Calculated properties

Formula & Symmetry & System & Method & Conduction band minimum below the vacuum level [eV] \\
\hline
SrS2 & I4/mcm & (100) surface, ending in S over Sr, from the bulk band edges & r²SCAN & 2.88 \\
Bi2 O9 S2(001) surface & P-1, no. 2 & O termination above O and O, from the bulk band edges & r²SCAN & 3.64 \\
NbIrS4 & Pmn21 & (001) surface, ending in S over S, S, S and Nb2Ir2, from the bulk band edges & r2SCAN+rVV10 & 5.72 \\
As4 Si1 Sn1 Zn2(101) surface & I-42m, no. 121 & As termination above Zn, from the bulk band edges & r²SCAN & 4.56 \\
Ca2 F2 Mg5 O22 Si8(100) surface & C2/m, no. 12 & 2 O termination above 5 O, 4 Si and 4 O, from the bulk band edges & r²SCAN & 3.50 \\
As4 Ca3 Cu2 Mg2(0001) surface & P-3m1, no. 164 & Mg termination above As, from the bulk band edges & r²SCAN & 1.94 \\
La1 P3 Si1(001) surface & P2$_{1}$/c, no. 14 & P termination above Si, from the bulk band edges & HSE06 & 3.99 \\
C6H12Ga4O18P6 & P-1 & (010) surface, ending in Ga over O, from the bulk band edges & r2SCAN+rVV10 & 2.34 \\